DFT results

Within r2SCAN meta-GGA, Sc5BSe4 (space group I4/m) is found to have a number of electrons in occupied 3d states per Sc atom of 1.8, a centroid of the occupied Sc 3d PDOS (EF = 0) of -3.10 eV, a number of electrons in occupied 2p states per B atom of 2.8, a centroid of the occupied B 2p PDOS (EF = 0) of -1.67 eV, a number of electrons in occupied 4p states per Se atom of 4.8 and a centroid of the occupied Se 4p PDOS (EF = 0) of -4.84 eV.

Within r2SCAN meta-GGA, Sc2RuCu (space group P4/mmm) is found to have a number of electrons in occupied 3d states per Sc atom of 1.9, a centroid of the occupied Sc 3d PDOS (EF = 0) of -2.03 eV, a number of electrons in occupied 4d states per Ru atom of 7.6, a centroid of the occupied Ru 4d PDOS (EF = 0) of -1.97 eV, a number of electrons in occupied 3d states per Cu atom of 9.7 and a centroid of the occupied Cu 3d PDOS (EF = 0) of -3.46 eV.